Computed values

Calculations on HfO₂ (polar orthorhombic Pca2₁) doped with Al on 6.25% of the cation sublattice and charge-balanced by vacancies on 1.56% of O sites (ε = -2% (biaxial), (001) film, Hf₃₀Al₂O₆₃ SQS supercell, uniform P reversal, spacer and polar layers trading places) with r²SCAN+rVV10 yield an average volume per cation in the transition-state structure of 31.94 Å3 and a theoretical bandgap energy (at the transition state) of 4.44 eV. Calculations on AlN (wurtzite), Sc content 41.7% of cation sites ((0001) film, equibiaxial strain +2%, one SQS realization (Al₂₈Sc₂₀N₄₈), single polarization domain) with DFT-PBEsol (remark: not checked against measurements) yield a stiffness matrix element C11 of 278 GPa, a stiffness matrix element C12 of 157 GPa, a stiffness matrix element C13 of 139 GPa, a stiffness matrix element C33 of 98 GPa and a stiffness matrix element C44 of 121 GPa. Calculations on a Ti atom (bonded to 4 Cl, and to 2 Mo of the surface) of intact adsorbed TiCl4 on clean (110) surface of molybdenum (θ = 0.89 nm⁻²) with PBEsol ΔSCF on r²SCAN+rVV10 geometries (remark: not checked against measurements; partly dissociated, with a bond stretched by over 18%; at best metastable, as a reacted form is lower; less sure for a transition metal in a compound) yield an E_B(Ti 2p3/2) + Φ(adsorbate-free surface) − E_B(Ti 2p3/2 of Ti bonded to 4 Cl in gas-phase TiCl₄) of -5.65 eV. With RPBE on r²SCAN geometries, we obtain for a Cr substitutional on Al (Cr_{Al}) in tetragonal CuAl₂ (I4/mcm) (rich limits from the elemental reference phases or the onset of spontaneous vacancy formation, neglecting secondary compound phases) (remark: not checked against measurements) a solution energy of Cr under Cu-rich conditions, relative to bulk Cr of 0.57 eV and a solution energy of Cr under Al-rich conditions, relative to bulk Cr of 0.80 eV. Calculations on interstitial O in amorphous In-Zn-O with an In/Zn atomic ratio of 1/3 (at a site where it rests at charge 0 as a peroxide ion, with O bonded to Zn at 1.94 Å, Zn at 2.08 Å, Zn at 2.15 Å, and O bonded to Zn at 1.99 Å, Zn at 2.14 Å, Zn at 2.29 Å) with DFT (r2SCAN) (remark: a learned potential made the glass; not checked against measurements, and a related check on crystals missed; a single hole may be bound too weakly; one site in one model; includes a lasting rearrangement of the glass; a lower form of another sort isn't counted) yield an effective correlation energy U_eff of -0.62 eV. With rev-vdW-DF2 with spin-orbit coupling, we obtain for a 5-layer stack of WSe2 in AbA CaC AbA BcB CaC stacking (sites lettered from the bottom, anions in capitals) (remark: not checked against measurements) a conduction-band minimum (CBM) located 0.56 of the way from Γ to K, measured from the upper-surface vacuum level of -4.234 eV, a projected weight of the lowest-energy conduction band state on layer 1 from the bottom of 14 %, a projected weight of the lowest-energy conduction band state on layer 2 from the bottom of 42 %, a projected weight of the lowest-energy conduction band state on layer 3 from the bottom of 30 %, a projected weight of the lowest-energy conduction band state on layer 4 from the bottom of 12 % and a projected weight of the lowest-energy conduction band state on layer 5 from the bottom of 2 %. With r²SCAN-D4//ωB97X-D3(BJ), we obtain for gas-phase negative ion formation via e⁻ + CF₃SO₃H → CF₂SO₂OH⁻ + F (parent molecule: trifluoromethanesulfonic acid) (remark: not checked against measurements) a thermochemical threshold E_th(0 K) of 2.76 eV. With scalar-relativistic Hartree-Fock, we obtain for an isolated pair of neutral Ne and Ca atoms (lowest electronic state found, classical scattering by the repulsive part of the potential, by centre-of-mass energy) (remark: not checked against measurements) a σ_MT(E = 100 eV) of 2.66 Å², a σ_MT(E = 300 eV) of 1.39 Å², a σ_MT(E = 1000 eV) of 0.654 Å² and a σ_MT(E = 3000 eV) of 0.265 Å².